* O6Sc2Sr3 [I4/mmm], conduction electrons: r2SCAN + spin-orbit coupling Seebeck coefficient at 300 K and a carrier concentration of 1e+18 cm⁻³ -564 uV/K, Seebeck coefficient at 300 K and a carrier concentration of 1e+19 cm⁻³ -366 uV/K, Seebeck coefficient at 300 K and a carrier concentration of 1e+20 cm⁻³ -169 uV/K, Seebeck coefficient at 300 K and a carrier concentration of 1e+21 cm⁻³ -27 uV/K
* CaCs4F12Mg3 [R-3m], 300 K: r2SCAN cutoff frequency for 50% of the phonon heat transport 40 1/cm, cutoff frequency for 90% of the phonon heat transport 215 1/cm